First-principles data

[r2SCAN ΔSCF] a-In–Ga–Zn–O with cation ratio In:Ga:Zn = 1:4:1, Ga atom (neighbours O at 1.88, 1.92, 1.93 and 2.32 Å; H at 1.53 Å; nearest metal Ga at 3.08 Å; 1.53 Å from the defect) at an O vacancy holding one H (charge -1; as H on metal; the missing O was bonded to 1 In and 2 Ga; nearest metals Ga at 1.7 Å, In at 1.8 Å, Ga at 2.3 Å, Ga at 3.2 Å and Ga at 3.3 Å) (remark: not checked against measurements; a learned potential made the glass; metals trap two of the electrons, and in HSE06 such forms are almost never as stable as charge +1; without the cell's charged background, about 0.2 eV higher per unit of positive charge): Ga 2p XPS binding energy shift vs. the mean over Ga atoms in the defect-free film = -0.49 eV
[HSE06 ΔSCF on r2SCAN geometries] a-GaZnO (Ga:Zn = 5:1), Ga atom (with a share of the trapped electrons; neighbours O at 1.94, 2.00 and 2.02 Å; nearest metal Zn at 2.40 Å; 3.71 Å from the defect) at interstitial H (charge -1; as a hydroxyl; nearest metals Ga at 2.4 Å, Ga at 2.6 Å, Ga at 2.6 Å, Ga at 2.8 Å and Zn at 2.8 Å) (remark: not checked against measurements; a learned potential made the glass; it may ionize in a larger cell; metals trap two of the electrons, and in HSE06 such forms are almost never as stable as charge +1; includes a lasting rearrangement of the glass; without the cell's charged background, about 0.2 eV higher per unit of positive charge): Ga 2p XPS binding energy shift vs. the mean over Ga atoms in the defect-free film = -1.12 eV
[LAK ΔSCF on r2SCAN geometries] amorphous InGaZnO4 (cooled at 270 K/ps), nearest metal to an H on metal at interstitial H (charge -1) (remark: not checked against measurements; a learned potential made the glass; without the cell's charged background, about 0.2 eV higher per unit of positive charge; some sites include a lasting rearrangement of the glass; most sites probably have a lower form): Ga 2p ⟨ΔEb⟩ over 12 Ga sites (zero at the mean Ga binding energy of the film without defects) = -0.29 eV, minimum Ga 2p core-level binding-energy shift over 12 Ga sites (relative to the Ga mean in the defect-free film) = -0.63 eV, highest gallium 2p binding-energy shift among the 12 sites occupied by gallium, with that element's mean in the defect-free film taken as zero = 0.18 eV, chemical shift of the Ga 2p binding energy with respect to its average in the defect-free film, averaged over the 5 Ga atoms bound to 3 O and 1 H = -0.27 eV, chemical shift of the Ga 2p binding energy with respect to its average in the defect-free film, averaged over the 7 Ga atoms bound to 4 O and 1 H = -0.31 eV, In 3d ⟨ΔEb⟩ over 6 In sites (zero at the mean In binding energy of the film without defects) = -0.05 eV
[HSE06 ΔSCF on r2SCAN geometries] amorphous In-Ga oxide (In:Ga = 1:1), metal with a share of the trapped electrons at an O vacancy holding one H (charge -1; with two electrons trapped on metals) (remark: not checked against measurements; a learned potential made the glass; without the cell's charged background, about 0.2 eV higher per unit of positive charge; some sites may ionize in a larger cell; most sites are probably less stable than at charge +1): Ga 2p ⟨ΔEb⟩ over 4 Ga sites (zero at the mean Ga binding energy of the film without defects) = -0.44 eV, minimum Ga 2p core-level binding-energy shift over 4 Ga sites (relative to the Ga mean in the defect-free film) = -0.49 eV, highest gallium 2p binding-energy shift among the 4 sites occupied by gallium, with that element's mean in the defect-free film taken as zero = -0.35 eV, In 3d ⟨ΔEb⟩ over 13 In sites (zero at the mean In binding energy of the film without defects) = -0.56 eV, minimum In 3d core-level binding-energy shift over 13 In sites (relative to the In mean in the defect-free film) = -1.16 eV, highest indium 3d binding-energy shift among the 13 sites occupied by indium, with that element's mean in the defect-free film taken as zero = -0.17 eV
[LAK ΔSCF on r2SCAN geometries] a-In–Ga–Zn–O with cation ratio In:Ga:Zn = 2:3:1, Ga atom (with a share of the trapped electrons; neighbours O at 1.91, 1.98, 1.98 and 2.03 Å; nearest metal In at 2.83 Å; 3.22 Å from the defect) at interstitial H (charge -1; as a hydroxyl; nearest metals Ga at 2.5 Å, Ga at 2.6 Å, Ga at 2.6 Å, In at 2.9 Å and In at 2.9 Å) (remark: not checked against measurements; a learned potential made the glass; it may ionize in a larger cell; metals trap two of the electrons, and in HSE06 such forms are almost never as stable as charge +1; without the cell's charged background, about 0.2 eV higher per unit of positive charge): Ga 2p XPS binding energy shift vs. the mean over Ga atoms in the defect-free film = -0.47 eV
[HSE06 ΔSCF on r2SCAN geometries] GaN, interstitial Ga (Gaᵢ), charge +1, atom: Ga with 3 N at 1.90 to 2.10 Å and 6 Ga at 2.25 to 2.71 Å, part of the defect (remark: such values missed their lab check, which had only other elements): change in gallium 2p binding energy from its perfect-crystal value = 0.55 eV
[r2SCAN ΔSCF] β-Ga2O3 (C2/m), As on O's site, charge +1, on the O site with 3 Ga at 1.84 to 1.94 Å, atom: Ga with 3 O at 1.85 to 1.90 Å and 1 As at 2.29 Å, 2.3 Å from the defect (remark: such values missed their lab check, which had only other elements): Ga 2p BE shift referenced to the same crystallographic site in the pristine host = 0.34 eV, Ga 2p core-level binding energy shift relative to the average over Ga sites in the perfect crystal = 0.30 eV, initial-state term of ΔEB(Ga 2p) (defective minus perfect crystal, same site) = 0.74 eV, final-state contribution to the Ga 2p core-level shift relative to the same site in the perfect crystal = -0.40 eV
[r2SCAN ΔSCF] amorphous Ga-Zn oxide (Ga:Zn = 1:2), Ga atom (with a share of the trapped electrons; neighbours O at 1.89, 1.94 and 1.97 Å; nearest metal Zn at 2.36 Å; 2.51 Å from the defect) at interstitial H (charge -1; as a hydroxyl; nearest metals Ga at 2.3 Å, Ga at 2.5 Å, Ga at 2.6 Å, Zn at 3.1 Å and Zn at 3.1 Å) (remark: not checked against measurements; a learned potential made the glass; metals trap two of the electrons, and in HSE06 such forms are almost never as stable as charge +1; without the cell's charged background, about 0.2 eV higher per unit of positive charge): Ga 2p XPS binding energy shift vs. the mean over Ga atoms in the defect-free film = -0.78 eV
[PBEsol ΔSCF on r2SCAN geometries] bixbyite In2O3 (Ia-3), Ga on In's site next to interstitial O, charge 0, on the In site with 6 O at 2.13 to 2.23 Å, atom: Ga with 6 O at 1.91 to 2.24 Å, part of the defect (remark: such values missed their lab check, which had only other elements): Ga 2p XPS chemical shift vs. Ga on the In site (q = 0) = -0.09 eV
[HSE06 ΔSCF on r2SCAN geometries] a-GaZnO (Ga:Zn = 1:5), Ga atom (neighbours O at 1.83, 1.84, 1.84 and 1.89 Å; nearest metal Zn at 2.96 Å), pristine, quenched model 2 (remark: not checked against measurements; a learned potential made the glass): Ga 2p XPS binding energy shift vs. the mean over Ga atoms in the defect-free film = -0.20 eV
[LAK ΔSCF on r2SCAN geometries] a-In–Ga–Zn–O with cation ratio In:Ga:Zn = 2:2:1, Ga atom (neighbours O at 1.80, 1.81, 1.93 and 1.99 Å; nearest metal Zn at 2.96 Å; 2.63 Å from the defect) at interstitial H (charge +1; as a hydroxyl; nearest metals In at 2.6 Å, Ga at 2.6 Å, In at 2.7 Å, Ga at 2.7 Å and Ga at 3.0 Å) (remark: not checked against measurements; a learned potential made the glass; without the cell's charged background, about 0.2 eV higher per unit of positive charge): Ga 2p XPS binding energy shift vs. the mean over Ga atoms in the defect-free film = 0.97 eV
[HSE06 ΔSCF on r2SCAN geometries] a-InGaO (In:Ga = 1:2), Ga atom (neighbours O at 1.83, 1.85, 1.94 and 2.15 Å; H at 1.67 Å; nearest metal Ga at 2.90 Å; 1.64 Å from the defect) at an O vacancy holding two H (charge 0; as two H on metals; the missing O was bonded to 4 Ga; nearest metals Ga at 1.6 Å, Ga at 2.1 Å, Ga at 2.3 Å, Ga at 2.3 Å and Ga at 3.2 Å) (remark: not checked against measurements; a learned potential made the glass): Ga 2p XPS binding energy shift vs. the mean over Ga atoms in the defect-free film = -0.17 eV
[HSE06 ΔSCF on r2SCAN geometries] a-In–Ga–Zn–O with cation ratio In:Ga:Zn = 1:3:2, Ga atom (neighbours O at 1.81, 1.83, 1.89 and 1.91 Å; nearest metal In at 3.03 Å), pristine, quenched model 4 (remark: not checked against measurements; a learned potential made the glass): Ga 2p XPS binding energy shift vs. the mean over Ga atoms in the defect-free film = -0.02 eV
[HSE06 ΔSCF on r2SCAN geometries] a-In–Ga–Zn–O with cation ratio In:Ga:Zn = 5:1:6, Ga atom (neighbours O at 1.81, 1.85, 1.93, 1.95 and 2.09 Å; nearest metal In at 3.02 Å), pristine, quenched model 4 (remark: not checked against measurements; a learned potential made the glass): Ga 2p XPS binding energy shift vs. the mean over Ga atoms in the defect-free film = -0.21 eV
[HSE06 ΔSCF] amorphous Al₂O₃ on the (2̄01) surface of β-Ga₂O₃, Ga atom (bonded to 4 O at 1.83 to 1.87 Å; 5.2 Å into the β-Ga2O3 from the interface) in a stack (remark: atoms' shifts narrowly missed their lab check; one small model of the interface; the glass has partly ordered): Ga 2p core-level shift relative to the mean binding energy inside the β-Ga₂O₃ = -0.11 eV
[r2SCAN ΔSCF] a-In–Ga–Zn–O with cation ratio In:Ga:Zn = 1:1:2, metal atom (of those within 4 Å) whose 1s level changes most at interstitial H (charge +1) (remark: not checked against measurements; a learned potential made the glass; without the cell's charged background, about 0.2 eV higher per unit of positive charge): Ga 2p ⟨ΔEb⟩ over 7 Ga sites (zero at the mean Ga binding energy of the film without defects) = 0.14 eV, minimum Ga 2p core-level binding-energy shift over 7 Ga sites (relative to the Ga mean in the defect-free film) = -0.22 eV, highest gallium 2p binding-energy shift among the 7 sites occupied by gallium, with that element's mean in the defect-free film taken as zero = 0.26 eV
[LAK ΔSCF on r2SCAN geometries] a-In–Ga–Zn–O with cation ratio In:Ga:Zn = 3:2:1, Ga atom (neighbours O at 1.81, 1.85 and 1.89 Å; H at 1.61 Å; nearest metal Ga at 3.19 Å; 1.61 Å from the defect) at an O vacancy holding two H (charge +2; as one H on metal and a hydroxyl; the missing O was bonded to 2 In, 1 Ga and 1 Zn; nearest metals Ga at 1.9 Å, Zn at 2.4 Å, In at 2.7 Å, In at 3.0 Å and In at 3.7 Å) (remark: not checked against measurements; a learned potential made the glass; without the cell's charged background, about 0.2 eV higher per unit of positive charge): Ga 2p XPS binding energy shift vs. the mean over Ga atoms in the defect-free film = 0.26 eV
[LAK ΔSCF on r2SCAN geometries] a-In–Ga–Zn–O with cation ratio In:Ga:Zn = 1:3:6, Ga atom (with a share of the trapped electrons; neighbours O at 1.79, 1.85, 1.87 and 1.93 Å; nearest metal In at 3.05 Å; 2.28 Å from the defect) at an O vacancy (charge 0; the missing O was bonded to 2 In, 1 Ga and 1 Zn; nearest metals Zn at 1.8 Å, In at 1.8 Å, Ga at 2.3 Å, In at 2.6 Å and Zn at 3.3 Å) (remark: not checked against measurements; a learned potential made the glass; it may ionize in a larger cell): Ga 2p XPS binding energy shift vs. the mean over Ga atoms in the defect-free film = -0.25 eV
[PBEsol ΔSCF on r2SCAN geometries] monoclinic ZrO₂ (P2₁/c), Ga–vacancy complex (Ga(Zr)–Va(O)), charge -1, on the O site with 3 Zr at 2.05 to 2.16 Å, atom: Ga with 3 O at 1.95 to 2.38 Å, part of the defect (remark: such values missed their lab check, which had only other elements): Ga 2p XPS chemical shift vs. Ga on the Zr site (q = -1) = -0.23 eV
[r2SCAN ΔSCF] GaAs, S-for-As substitution (S(As)), charge +1, atom: Ga with 3 As at 2.44 Å and 1 S at 2.49 Å, 2.5 Å from the defect (remark: such values missed their lab check, which had only other elements; one k-point can split like atoms by about 0.3 eV): change in gallium 2p binding energy from its perfect-crystal value = 0.63 eV, initial-state contribution to the Ga 2p core-level shift relative to the perfect crystal = 0.55 eV, final-state relaxation contribution to the Ga 2p BE shift from the perfect-lattice value = 0.08 eV
[HSE06 ΔSCF] amorphous SiO₂ on the (010) surface of β-Ga₂O₃, Ga atom (bonded to 4 O at 1.78 to 1.86 Å; 0.6 Å into the β-Ga2O3 from the interface) in a stack (remark: atoms' shifts narrowly missed their lab check; one small model of the interface): Ga 2p core-level shift relative to the mean binding energy inside the β-Ga₂O₃ = -0.07 eV
[PBEsol ΔSCF on HSE06 geometries] Al₀.₂₅Ga₀.₇₅N grown pseudomorphically on GaN(0001), Ga atom (bonded to 4 N at 1.95 to 1.97 Å; 4.9 Å from the defect's centre; 1.0 Å into the Al0.25Ga0.75N from the interface at the N face (000-1) of GaN) at interstitial H (charge -1; 0.3 Å into the Al0.25Ga0.75N from the interface at the N face (000-1) of GaN) in a stack (remark: atoms' shifts narrowly missed their lab check; one small model of the interface; the alloy is an ordered stand-in; includes this model's interface dipole): Ga 2p core-level shift (CLS) from the mean binding energy inside the GaN in the absence of the defect = -0.25 eV, initial-state term of the Ga 2p XPS chemical shift, measured from the mean peak position within the GaN layer of the defect-free model = -0.28 eV, core-hole relaxation part of the Ga 2p chemical shift with respect to the mean line inside the defect-free GaN = 0.03 eV
[PBEsol ΔSCF on HSE06 geometries] amorphous Al₂O₃/amorphous In₃GaZn₂O₈ heterostructure, Ga atom (bonded to 5 O at 1.88 to 2.06 Å; 4.1 Å into the amorphous In3GaZn2O8 from the interface) in a stack (remark: atoms' shifts narrowly missed their lab check; one small model of the interface): ΔBE(Ga 2p) vs. the amorphous In₃GaZn₂O₈ interior mean = -0.10 eV, initial-state Ga 2p CLS (vs. a-In₃GaZn₂O₈ interior average) = -0.12 eV, final-state (relaxation) component of the Ga 2p chemical shift referenced to the mean peak position inside the amorphous In₃GaZn₂O₈ = 0.02 eV
[r2SCAN ΔSCF on HSE06 geometries] (0001) Al₀.₂₅Ga₀.₇₅N capped with Al₂O₃, Ga atom (bonded to 1 H at 1.54 Å and 3 N at 1.97 to 1.98 Å; 0.9 Å into the Al0.25Ga0.75N from the interface at the Ga face (0001) of Al0.25Ga0.75N) in a stack (remark: atoms' shifts narrowly missed their lab check; one small model of the interface; the glass has partly ordered): Ga 2p binding energy shift relative to the average inside the Al₀.₂₅Ga₀.₇₅N layer = -0.19 eV
[r2SCAN ΔSCF] amorphous In-Ga oxide (In:Ga = 1:5), Ga atom (neighbours O at 1.82, 1.84, 2.05 and 2.07 Å; H at 1.68 Å; nearest metal Ga at 2.97 Å; 1.68 Å from the defect) at an O vacancy holding one H (charge -1; as H on metal; the missing O was bonded to 3 Ga; nearest metals Ga at 1.8 Å, Ga at 1.9 Å, Ga at 2.2 Å, Ga at 3.3 Å and Ga at 3.9 Å) (remark: not checked against measurements; a learned potential made the glass; metals trap two of the electrons, and in HSE06 such forms are almost never as stable as charge +1; without the cell's charged background, about 0.2 eV higher per unit of positive charge): Ga 2p XPS binding energy shift vs. the mean over Ga atoms in the defect-free film = 0.03 eV
[HSE06 ΔSCF on r2SCAN geometries] a-InGaO (In:Ga = 2:1), Ga atom (neighbours O at 1.83, 1.93, 2.03 and 2.11 Å; H at 1.62 Å; nearest metal In at 3.10 Å; 1.62 Å from the defect) at an O vacancy holding two H (charge 0; as two H on metals; the missing O was bonded to 3 In and 1 Ga; nearest metals Ga at 1.9 Å, In at 2.2 Å, In at 2.3 Å, In at 2.5 Å and In at 3.4 Å) (remark: not checked against measurements; a learned potential made the glass): Ga 2p XPS binding energy shift vs. the mean over Ga atoms in the defect-free film = -0.22 eV
[LAK ΔSCF on r2SCAN geometries] amorphous In-Ga-Zn oxide (In:Ga:Zn = 3:1:1), Ga atom (with a share of the trapped electrons; neighbours O at 1.91, 1.93, 2.06 and 2.23 Å; nearest metal In at 2.68 Å; 1.56 Å from the defect) at an O vacancy (charge 0; the missing O was bonded to 1 In and 2 Ga; nearest metals Ga at 1.6 Å, In at 1.7 Å, Ga at 2.4 Å, Zn at 2.6 Å and In at 3.4 Å) (remark: not checked against measurements; a learned potential made the glass): Ga 2p XPS binding energy shift vs. the mean over Ga atoms in the defect-free film = -0.01 eV